orthorhombic Pd₂NiCo₂Si₁₀ (Immm, orthorhombic)
functional: WC
calculated band gap: 0.00 eV

MgCo3Al2 (P4/mmm), (110) surface, 8.1 Å film
functional: r²SCAN
calculated band gap: 0.00 eV

orthorhombic Al₂Ga₃AsNP₃ (C222₁, orthorhombic)
functional: r²SCAN
calculated band gap: 1.51 eV

BaLaNO (Pca21), (100) surface, 11.1 Å film
functional: HSE06
calculated band gap: 1.36 eV

Li2Bi2ZrO4Se2 (I4/mmm)
functional: HSE06
calculated band gap: 2.40 eV

rhombohedral InSbGeTe₄ (R3m, rhombohedral), 2D sheet, 2 layers thick
functional: rev-vdW-DF2
remark: doubtful: the gap is so narrow that the bands may be crossed or inverted
calculated band gap: 0.09 eV

tetragonal Rh₂V₃ (I4/mmm, tetragonal)
functional: HSE06
calculated band gap: 0.00 eV

monoclinic NiV₂Si₂ (001) (C2/m, monoclinic), 7.6 Å thick film
functional: GGA-PBEsol
calculated band gap: 0.00 eV